Calculated properties

PBEsol ΔSCF on r2SCAN+rVV10 geometries gives a C atom (bonded to 3 H and C; C-C 1.51 Å) of intact adsorbed AlMe2(OiPr) on clean amorphous InGaZnO₄ surface (surface coverage 0.86 nm⁻²) (remark: its lab check passed, but had no case like this; one small patch, and a learned potential made the glass) a core-level C 1s binding energy (from the vacuum level of the adsorbate-free surface, calibrated to one measured line) of 290.34 eV.
r2SCAN ΔSCF on r2SCAN+rVV10 geometries gives a C atom (in C7H20NSi, which has no bond to the surface; bonded to 2 H, C and N; one of 2 alike) of reacted SiMe3(NEt2) (turned into C7H20NSi (with H from the slab, with no bond to the surface)) on H-covered Ru(0001) (θ = 1 ML, fcc sites) (surface coverage 0.99 nm⁻²) (remark: its lab check passed, but had no case like this; other products may be lower; the hole is probably overscreened in this small cell) a core-level C 1s binding energy (from the Fermi level, calibrated to one measured line) of 286.94 eV.
PBEsol ΔSCF on r2SCAN+rVV10 geometries gives a C atom (bonded to 2 C and F) of intact adsorbed hexafluorobutadiene on (1̄11)-oriented monoclinic HfO₂ after surface hydroxylation (2.3 × 10¹⁴ terminal and 2.3 × 10¹⁴ bridging OH groups/cm²) (surface coverage 0.76 nm⁻²) (remark: its lab check passed, but had no case like this; a bond of the surface opens) a core-level C 1s binding energy (from the vacuum level of the adsorbate-free surface, calibrated to one measured line) of 292.19 eV.
PBEsol ΔSCF on r2SCAN+rVV10 geometries predicts that a C atom (in C6H16MoN3; bonded to 3 H and N; one of 2 alike) of the adsorbed product of the step O-Mo(NtBu)2(NMe2)* → O-Mo(NtBu)(NMe2)(NH)* + Me2C=CH2 (earlier: Mo(NtBu)2(NMe2)2 binds at O-H and loses NMe2 as HNMe2) on (101) surface of α-cristobalite SiO₂ with a single-silanol density of 4.9 nm⁻² (surface coverage 0.61 nm⁻²) (remark: its lab check passed, but had no case like this; the product may have lower forms) has a core-level C 1s binding energy (from the vacuum level of the adsorbate-free surface, calibrated to one measured line) of 291.31 eV.
r2SCAN ΔSCF on r2SCAN+rVV10 geometries predicts that a C atom (bonded to H and 2 C; one of 5 alike) of intact adsorbed aniline on clean α-Al₂O₃(0001) (surface coverage 0.73 nm⁻²) has a core-level C 1s binding energy (from the vacuum level of the adsorbate-free surface, calibrated to one measured line) of 290.72 eV.
r2SCAN ΔSCF on r2SCAN+rVV10 geometries gives a C atom (bonded to H and 2 C, and to Mo of the surface; C-C 1.43 to 1.45 Å, C-surface Mo 2.20 Å; one of 2 alike) of intact adsorbed pyridine on bare Mo(110) slab (surface coverage 0.89 nm⁻²) (remark: its lab check passed, but had no case like this) a core-level C 1s binding energy (from the Fermi level, calibrated to one measured line) of 283.98 eV.
PBEsol ΔSCF on r2SCAN+rVV10 geometries gives a C atom (bonded to 3 H and Al; one of 3 alike) of intact adsorbed AlMe3 on OH/H-terminated Si(100)-(2×1) (one of each per dimer, all OH on the same side of the dimer row) (surface coverage 0.85 nm⁻²) (remark: its lab check passed, but had no case like this; at best metastable, as a reacted form is lower) a core-level C 1s binding energy (from the vacuum level of the adsorbate-free surface, calibrated to one measured line) of 287.23 eV.
RPBE ΔSCF on r2SCAN+rVV10 geometries gives a C atom (bonded to H and 2 C, and to Rh of the surface; one of 5 alike) of intact adsorbed aniline on bare Rh(111) slab (surface coverage 1.01 nm⁻²) (remark: its lab check passed, but had no case like this) a core-level C 1s binding energy (from the Fermi level, calibrated to one measured line) of 284.34 eV.